Simulation summary

We ran r2SCAN+rVV10 on one Cs atom on free-standing monolayer 1T-HfSe2 with two Se vacancies, one in each face and as close as they can be (where it lands) and found that its net atomic charge of Cs from Bader analysis is 0.86 e, its minimum Cs–Se separation is 3.86 angstrom and its minimum Cs–Hf separation is 4.26 angstrom.
We ran r2SCAN+rVV10 on one Cs atom on free-standing monolayer 1H-MoS2 with O in place of both S atoms of one column (where it lands) and found that its net atomic charge of Cs from Bader analysis is 0.92 e and its minimum Cs–O separation is 2.75 angstrom.